Computed values

When Ta substituting for Ca in CaMgSn6 [P4/mmm] (1 in 4) is calculated with r2SCAN+SOC, the density of states within about 0.4 eV of the Fermi level is 0.431 states/eV per atom. When the point defect V_Te[0] in orthorhombic Cu2GeSeTe2 [Cmc21, orthorhombic] (36 atoms per supercell) is calculated with PBEsol (remark: doubtful: it relaxed to a cell whose proportions differ from the given one's by over 8%), the density of states within about 0.4 eV of the Fermi level is 0.278 states/eV per atom.